Calculated properties

Calculations on F on O's site next to Ti on Zr's site in monoclinic ZrO2 (P21/c) (charge 0, spin 1/2, on the O site with 3 Zr at a mean 2.09 Å, about C1 symmetry, nucleus: Zr with 7 O at 2.06 to 2.29 Å, 3.38 Å from the atom with the most spin) with DD-PBE0 on HSE06 geometries (remark: hardly checked against measurements for such a metal; the isotropic part lacks core polarization) yield a Zr-91 spin-dipolar hyperfine constant A$_{dip}$ (A∥ = A$_{iso}$ + 2A_dip) of -0.32 MHz.

With DD-PBE0 on HSE06 geometries, we obtain for a nearest-neighbor H$_{\mathrm{i}}$–Al$_{\mathrm{Hf}}$ pair in ordered Hf$_{0.5}$Zr$_{0.5}$O$_{2}$ (Pc) (polar orthorhombic phase, Hf and Zr in alternate (001) planes, charge +1, spin 1/2, about C1 symmetry, nucleus: Zr with 7 O at 2.04 to 2.29 Å, 2.28 Å from the atom with the most spin) (remark: a lower, rearranged state exists; the isotropic part lacks core polarization) a Zr-91 spin-dipolar hyperfine constant A$_{dip}$ (A∥ = A$_{iso}$ + 2A_dip) of -0.19 MHz.